First-principles data

* amorphous HfO2 with 6.7 OH per nm², reaction Hf(NO3)4 → Hf(NO3)3* + NO3* at a full inhibitor layer of aniline (bound by aniline + OH* → C6H6N* + H2O; 4.2 per nm²), less one molecule per cell,, 1.19 nm² cell: optB88-vdW//r²SCAN+rVV10 (remark: not checked against measurements; one patch of a glass that a learned potential made) reaction energy before product desorption, relative to the separated reactants -0.72 eV